First-principles data

Formula & Functional & Remark & Thermochemical threshold energy at 0 K [eV] \\
\hline
gas-phase dissociative ionization e⁻ + TaEt → Ta⁺ + C2H5 + 2 e⁻ & PBE0-D3(BJ)//ωB97X-D3(BJ) & not checked against measurements; an atom's spin-orbit lowering may be too small & 9.73 \\
the gas-phase dissociative electron attachment e⁻ + ZrH2F → ZrHF⁻ + H & ωB97M-V//ωB97X-D3(BJ) & not checked against measurements & 2.35 \\
gas-phase dissociative ionization e⁻ + ZnEt2(AsH3) → ZnEt(AsH3)⁺ + C2H5 + 2 e⁻ & PBE0-D3(BJ)//ωB97X-D3(BJ) & not checked against measurements & 8.11 \\
gas-phase ion-pair formation e⁻ + MoCp2Cl2 → MoCp2Cl⁺ + Cl⁻ + e⁻ & ωB97M-V//ωB97X-D3(BJ) & not checked against measurements; a ground state's spin is unsure & 5.53 \\